First-principles data

Within HSE06, Y2Pt3AlSi4 (space group P-4m2) is found to have a density of states within about 0.4 eV of the Fermi level of 0.240 states/eV per atom.
Within r2SCAN, Si on the Sb site (site 1 of 2) in tetragonal Pd12InSb3 (space group P4/mmm) (on 1 of 6 sublattice sites) is found to have a density of states within about 0.4 eV of the Fermi level of 0.382 states/eV per atom.
cubic Ta2CrRu (space group Fm-3m) was studied in PBEsol, where its density of states within about 0.4 eV of the Fermi level equals 0.419 states/eV per atom.
Within PBEsol, cubic PdAl2 (space group Fm-3m) (remark: doubtful) is found to have a density of states within about 0.4 eV of the Fermi level of 0.344 states/eV per atom.